Computed values

## 2H-AlN, Ti–S complex (Ti(Al)–S(N)), charge +1, spin 1/2, about Cs symmetry, nucleus: Ti with 4 N at 1.91 to 2.38 Å and 1 S at 2.36 Å, part of the defect and with the most spin
DD-PBE0 on HSE06 geometries results
remark: not checked against measurements
CQ(⁴⁷Ti): -31.4 MHz

## hafnon (HfSiO4), vacancy–Ti complex (Vac(O)–Ti(Hf)), charge -1, spin 1/2, about Cs symmetry, nucleus: Ti with 7 O at 2.11 to 2.27 Å, part of the defect and with the most spin
PBEsol on HSE06 geometries results
remark: not checked against measurements
CQ(⁴⁷Ti): 54.4 MHz

## m-HfO2, Ti–Lu complex (Ti(Hf)–Lu(Hf)), charge +1, spin 1, about C1 symmetry, nucleus: Ti with 7 O at 1.82 to 2.22 Å, part of the defect, 2.08 Å from the atom with the most spin
r²SCAN on HSE06 geometries results
remark: not checked against measurements
CQ(⁴⁷Ti): 24.2 MHz

## HfZrO4 [Pc, #7], Ti–La complex (Ti(Hf)–La(Hf)), polar orthorhombic phase, Hf and Zr in alternate (001) planes, charge 0, spin 1/2, about C1 symmetry, nucleus: Ti with 7 O at 1.86 to 2.40 Å, part of the defect, 2.16 Å from the atom with the most spin
PBEsol on HSE06 geometries results
remark: not checked against measurements; a lower, rearranged state exists
CQ(⁴⁷Ti): 37.8 MHz

## anatase TiO2 [I41/amd], vanadium (V, which isn't a vacancy) on Ti's site, charge 0, spin 1/2, about Cs symmetry, nucleus: Ti with 6 O at 1.90 to 1.99 Å, 3.01 Å from the atom with the most spin, mean of 2 alike
PBEsol on HSE06 geometries results
remark: not checked against measurements
CQ(⁴⁷Ti): 5.57 MHz

## baddeleyite (ZrO2), Ti–La complex (Ti(Zr)–La(Zr)), charge -2, spin 1/2, about C1 symmetry, nucleus: Ti with 7 O at 1.92 to 2.66 Å, part of the defect and with the most spin
HSE06 results
remark: not checked against measurements
CQ(⁴⁷Ti): -56.1 MHz
EFG asymmetry (Vxx − Vyy)/Vzz: 0.44

## tetragonal SrTiO3, Pt substitutional on Ti, charge +1, spin 1/2, about C1 symmetry, nucleus: Ti with 6 O at 1.84 to 2.07 Å, 3.98 Å from the atom with the most spin
DD-PBE0 on HSE06 geometries results
remark: not checked against measurements; some of the distortion may be the host's own
CQ(⁴⁷Ti): 7.97 MHz

## 4H-SiC [P63mc, #186], Ti–Mg complex (Ti(Si)–Mg(Si)), 4H polytype, charge 0, spin 1, on the quasi-cubic site of Si and the quasi-cubic site of Si, about C1 symmetry, nucleus: Ti with 4 C at 1.91 to 2.03 Å, part of the defect, 4.98 Å from the atom with the most spin
DD-PBE0 on HSE06 geometries results
remark: not checked against measurements; the ground state is unsure; the sign means little, as η is near 1
CQ(⁴⁷Ti): -18.0 MHz

## BN [F-43m, #216], Ti substitutional on B, charge 0, spin 1/2, about D2d symmetry, nucleus: Ti with 4 N at 1.85 Å, part of the defect and with the most spin
r²SCAN on HSE06 geometries results
remark: not checked against measurements
CQ(⁴⁷Ti): 37.7 MHz